Simulation summary

With PBE0-D3(BJ)//ωB97X-D3(BJ), we obtain for the gas-phase ligand exchange Si(CH2CH3)2(CH3)2 + Zn(C2H5)2 → Si(CH2CH3)3(CH3) + Zn(C2H5)(CH3) (remark: not checked against measurements) a heat of reaction ΔH at 298 K of -9.1 kJ/mol.
Calculations on a complex of a carbon-on-oxygen substitution and a carbon-on-oxygen substitution (C(O)–C(O)) in ferroelectric orthorhombic hafnium dioxide (charge +4, at a 4-fold site of O, C1 symmetry, local vibrational mode: the 3rd highest of 4) with PBEsol at r2SCAN's lattice (remark: its lab check passed, but had no case like this) yield a harmonic frequency of 939 1/cm.